Ti4Si3Ge (P2/m), +3% uniaxial strain along [100] / WC / density of states N(E) averaged over approximately E_F ± 0.2 eV 0.568 states/eV per atom / ΔE vs. the undeformed cell 4.546 meV per atom / σ_uniaxial (tensile > 0) 3.085 GPa
AlCu6Ge (P4/mmm) / HISS / density of states N(E) averaged over approximately E_F ± 0.2 eV 0.181 states/eV per atom